First-principles data

We ran HSE on a neutral missing O atom (site 1 of 4) in orthorhombic CdSnGe2O7 (Imma, #74) (supercell size: 44 atoms) and found that its calculated widest DOS gap near the Fermi level E_F is 1.556 eV and its calculated energy gap between occupied and unoccupied states is 1.556 eV.

In experiments on Nb2O5 (phase not stated), the band gap is 3.4 eV (n-type). We ran TASK on Nb2O5 (C2/m) and found that its calculated widest DOS gap near the Fermi level E_F is 3.653 eV and its calculated energy gap between occupied and unoccupied states is 3.653 eV.

When monoclinic magnesium gallium aluminum oxide MgGaAlO4 (Cm, #8) is calculated with HSE, the calculated widest DOS gap near the Fermi level E_F is 5.415 eV and the calculated energy gap between occupied and unoccupied states is 5.415 eV.

When a neutral missing O atom (site 2 of 8) in monoclinic HfTiSi2O8 (Cm, #8) (supercell size: 36 atoms) is calculated with HSE, the calculated widest DOS gap near the Fermi level E_F is 2.752 eV, the calculated energy gap between occupied and unoccupied states is 0.969 eV, the total spin moment m_s of the cell is 0.000 μ_B and the maximum local spin moment is 0.547 μ_B.